At the MACE-MPA-0 (machine-learned potential) level, Ge4S2SeTe (Cm) (at 0.5 GPa) shows a lowest zone-center optical phonon frequency (negative if imaginary) of 58.33 cm^-1.